At the PBEsol (partly with r2SCAN force constants) + T-matrix and Boltzmann transport level, V_O in rhombohedral GaInZnO4 in R3m (1×10²⁰ cm⁻³ neutral defects on Ga3Zn1-coordinated oxygen sites of the ordered structure) (remark: the same calculation in r2SCAN missed its lab check; the real, disordered material conducts heat much less well; a lower structure may have been missed; this charge state may not be the stable one) shows a lattice contribution to the thermal conductivity in the c direction at room temperature of 15.5 W/(m K).

At the HSE06 (relaxed in HSE06) level, a substitutional fluorine impurity (F_O) in an amorphous oxide of Ga and Zn in the atomic ratio 1:1 (remark: a learned potential made the glass; not checked against measurements) shows a standard deviation over sites of the Fermi level, counted upwards from the conduction band minimum, at which the ion takes two electrons and parts into a neutral O vacancy and a distant ion (charge +1) of 0.27 eV.

At the r2SCAN level, a Zn atom (bonded to 4 O; 2.62 Å from the defect) at interstitial H (charge -1; as H on metal; nearest metals Zn at 1.7 Å, In at 1.9 Å, Zn at 2.6 Å, In at 3.2 Å and In at 3.3 Å) in amorphous indium gallium zinc oxide with an atomic ratio of In:Ga:Zn = 5:1:3 (remark: not checked against measurements; a learned potential made the glass; usually not the lowest form at this charge; includes a lasting rearrangement of the glass; without the cell's charged background, about 0.2 eV higher per unit of positive charge; with the core hole its sign may differ) shows a Zn 1s XPS binding energy shift (initial-state approximation) referenced to the mean of all Zn sites in the defect-free film of -0.28 eV and a change in the atom's initial-state Zn 1s binding energy on introducing the defect of -0.46 eV.

According to r2SCAN, an O atom (bonded to 3 Ga; 2.74 Å from the defect) at an O vacancy (charge +2; the missing O was bonded to 3 Ga; nearest metals Ga at 2.0 Å, Ga at 2.1 Å, Ga at 2.7 Å, Ga at 2.7 Å and Zn at 3.2 Å) in amorphous gallium-zinc oxide (5:1 Ga:Zn) (remark: not checked against measurements; a learned potential made the glass; without the cell's charged background, about 0.2 eV higher per unit of positive charge; with the core hole its sign may differ) has an O 1s XPS binding energy shift (initial-state approximation) referenced to the mean of all O sites in the defect-free film of 0.11 eV and a change in the atom's initial-state O 1s binding energy on introducing the defect of 0.21 eV.

According to HSE06 on r2SCAN geometries, a Zn atom (bonded to 5 O; 3.64 Å from the defect) at an O vacancy holding one H (charge -1; as H on metal; the missing O was bonded to 4 Zn; nearest metals Zn at 1.6 Å, Zn at 1.8 Å, Zn at 1.8 Å, Zn at 2.3 Å and Zn at 3.1 Å) in amorphous In-Ga-Zn oxide (In:Ga:Zn = 1:3:6) (remark: such values missed their lab check; a learned potential made the glass; metals trap two of the electrons, and in HSE06 such forms are almost never as stable as charge +1) has a zinc-67 quadrupolar coupling C_Q of -18.6 MHz.

According to r2SCAN, decohesion between adjacent (101) planes in orthorhombic PdSi in Pnma (MnP structure, setting with c > a > b, interlayer spacing 0.85 Å at the cut, Si termination on both surfaces) has an unrelaxed E_sep (opening δ = 1.4 Å) of 2.551 J/m^2, an unrelaxed E_sep (opening δ = 1.9 Å) of 2.901 J/m^2, an unrelaxed E_sep (opening δ = 2.6 Å) of 3.107 J/m^2, an unrelaxed E_sep (opening δ = 3.6 Å) of 3.205 J/m^2 and a rigid separation energy in the large-separation limit of 3.245 J/m^2.

According to PBE0-D3(BJ)/SMD//B3LYP-D4 with 12 explicit outer waters, the [TiF3(H2O)3]⁺(aq)/[TiF3(H2O)3](aq) half-cell (remark: the method's mean absolute error on like measurements is 0.19 V) has an E° vs SHE of 0.12 V.

At the r2SCAN level, an O atom (bonded to 1 In and 3 Zn at 1.93 to 2.14 Å) in amorphous indium-zinc oxide (1:2 In:Zn) (pristine structure from quench run 6) (remark: such values missed their lab check; a learned potential made the glass) shows an electric quadrupole coupling constant C_Q of the O-17 nucleus of 2.27 MHz and an EFG asymmetry parameter η of 0.49.